We ran r2SCAN on ZnYB5O10 (space group P21/c) and found that its mean Bader basin volume V_Bader of Y is 12.2 Å³, its mean Bader basin volume V_Bader of Zn is 9.3 Å³, its mean Bader basin volume V_Bader of B is 1.3 Å³ and its mean Bader basin volume V_Bader of O is 12.4 Å³.
We ran r²SCAN+rVV10 on Ba2PtIn (space group Cm) and found that its ε_2^inter(0.5 eV) is 50, its ε_2^inter(0.75 eV) is 33, its ε_2^inter(1 eV) is 22, its ε_2^inter(1.25 eV) is 23, its ε_2^inter(1.5 eV) is 15 and its ε_2^inter(2 eV) is 7.7.
When UY4As5 (space group I4/m) is calculated with r2SCAN, the resistivity–mean free path product along the worst axis is 47.1 ×10⁻¹⁶ Ω m² and the spin polarization of the current is -14 %.
We ran r2SCAN on GaAgCu (space group P4/nmm) and found that its plasma energy is 7.91 eV, its v_F,rms is 12.3 ×10⁵ m/s, its electrical resistivity times electron MFP is 9.95 ×10⁻¹⁶ Ω m², its ω_p,min is 7.39 eV, its maximum Drude plasma frequency is 8.16 eV and its best-axis ρλ is 9.25 ×10⁻¹⁶ Ω m².
We ran r2SCAN on Sn2CoMg (space group Cmcm) and found that its elastic tensor component C44 is 41.4 GPa, its elastic tensor component C55 is 70.7 GPa and its elastic tensor component C66 is 34.1 GPa.
We ran r²SCAN+rVV10 on Sn3BiAs4 (space group Cmmm) and found that its plasma energy is 6.63 eV, its v_F,rms is 10.5 ×10⁵ m/s, its electrical resistivity times electron MFP is 12.5 ×10⁻¹⁶ Ω m², its ω_p,min is 6.30 eV, its maximum Drude plasma frequency is 6.93 eV and its best-axis ρλ is 12.2 ×10⁻¹⁶ Ω m².
When RbGa3S5 (space group P21/c) is calculated with r²SCAN+rVV10, the mean Bader basin volume V_Bader of Rb is 29.8 Å³, the mean Bader basin volume V_Bader of Ga is 12.4 Å³ and the mean Bader basin volume V_Bader of S is 31.0 Å³.
When Ta2BiO6F (space group Imma) is calculated with r2SCAN, the mean Bader charge on bismuth atoms is 2.18 e, the mean Bader charge on tantalum atoms is 3.07 e, the mean Bader charge on oxygen atoms is -1.26 e and the mean Bader charge on fluorine atoms is -0.74 e.
When CuZr2Sb3 (space group P-4m2) is calculated with r2SCAN, the principal EFG component V_zz at the Zr site is -2.58 ×10²¹ V/m², the Zr quadrupolar asymmetry parameter η_Q is 0.36, the Zr quadrupolar coupling magnitude is 11.0 MHz, the highest NQR transition frequency for Zr is 3.21 MHz, the principal EFG component V_zz at the Cu site is 4.40 ×10²¹ V/m² and the Cu quadrupolar asymmetry parameter η_Q is 0.00.
We ran r²SCAN+U on Mn7SbP12O48 (space group P1) and found that its mean Bader basin volume V_Bader of Mn is 6.5 Å³, its mean Bader basin volume V_Bader of Sb is 8.2 Å³, its mean Bader basin volume V_Bader of P is 2.7 Å³ and its mean Bader basin volume V_Bader of O is 14.5 Å³.
We ran r2SCAN on Ir4Tm5Si10 (space group P4/mbm) and found that its nearest-neighbour Si–Si distance is 2.35 Å, its first-neighbor distance r(Ir–Si) is 2.37 Å and its first-neighbor distance r(Tm–Si) is 2.84 Å.
We ran r2SCAN on PaO2HSe (space group P21/m) and found that its theoretical E_g^dir (with SOC) is 0.45 eV.
When Ni2Mg2Ca (space group I4/mmm) is calculated with r2SCAN, the unscreened free-electron (Drude) plasma energy is 4.59 eV, the minimum Drude plasma frequency over polarization directions is 4.14 eV, the lowest volume plasmon energy E_p is 10.23 eV, the plasmonic quality factor −ε_1/ε_2 at 633 nm is 0.42, the percentage of solar radiation absorbed by an opaque slab is 34 % and the visible light transmittance of a 10 nm film is 24 %.
We ran r2SCAN on Ta2Se2S (space group P21/m) and found that its ε_2^inter(3 eV) is 9.4 and its ε_2^inter(5 eV) is 9.5.
When Na6OSe2 (space group P-3m1) is calculated with r²SCAN shifted to the HSE06 gap, the theoretical absorption onset energy minus bandgap is 0.05 eV, the photon energy at which the direct absorption coefficient reaches 10 μm⁻¹ is 3.62 eV, the direct optical absorption coefficient α at λ = 589 nm is 0.00 per μm and the ideal solar cell efficiency η (thickness L = 0.5 μm, direct absorption) is 10.7 %.
We ran HSE06 on CoSrLiF6 (space group P21/c) and found that its largest magnitude of the magnetisation integrated over one Co-centred atomic sphere is 3.18 μ_B and its largest magnitude of the magnetisation integrated over one F-centred atomic sphere is 0.14 μ_B.